{"formula": "Al4Mg7La3", "sg": "C2/m, No. 12", "xc": "r²SCAN", "nearest neighbours (Mg–Al) [Å]": 2.80, "nearest neighbours (La–Mg) [Å]": 3.33, "nearest neighbours (La–Al) [Å]": 3.36}